Simulation summary

Q: What does RPBE give for substitutional Mn on Cu sites at the (101)[010] symmetric tilt grain boundary of θ-phase CuAl2 (1 solute atom per 0.92 nm²) (remark: not checked against measurements; a lower structure of the clean boundary exists)?
A: The minimum segregation energy over all sites, relative to a substitutional site in bulk CuAl2 (negative if bound) is -0.08 eV.